Simulation summary

compound; case; theory; remark; energy referenced to 0.875 CaO and 0.125 SrO in the rock-salt structure [meV per formula unit]
rock-salt-structured CaO with Ca-site Sr substitution (2 in 16 f.u.); quasi-random site occupation (one cell), zero-stress geometry; r2SCAN+rVV10; not checked against measurements; 31.2